DFT results

Crystal, Space group, Functional, Bulk modulus B0 [GPa]
Mg2ZrO4, "Pbam, orthorhombic", DFT (PBEsol), 141
ordered In0.25Al0.75As0.5Sb0.5, "R3m, rhombohedral", DFT (PBEsol), 58
NbMo3, "P42/mmc, tetragonal", DFT (PBEsol), 250
ZrSn3S8, "R-3m, rhombohedral", HSE06+D3(BJ), 42
NaBeAs, "P4/nmm, tetragonal", DFT (PBEsol), 47
CaMg2NP, P4/mmm, DFT (PBEsol), 84
ordered Cs0.5Na0.5MgSb, "P-3m1, trigonal", HSE06 hybrid DFT, 24
ordered HgS0.5Se0.5, "Pmn21, orthorhombic", DFT (PBEsol), 55
Ir3Cu, "Pmmm, orthorhombic", PET-OMAD-S (machine-learned potential), 297
K3Ag3AsP, "R3m, rhombohedral", PET-MAD-S 1.6 (machine-learned potential), 26
MgP2O6, "P-31m, trigonal", PET-OMAD-S (machine-learned potential), 175
Al5N2P3, "R3m, rhombohedral", PET-MAD-S 1.6 (machine-learned potential), 105
Ga2B2AsP3, "Pm, monoclinic", DFT (PBEsol), 110
Sc3Zr3Ru3Cu2Pt, Imm2, PET-OMat-S (machine-learned potential), 137
Ba2Cd2O2SeTe, "P3m1, trigonal", DFT (PBEsol), 47
ZrPdAgSn, "F-43m, cubic", HSE06 hybrid DFT, 133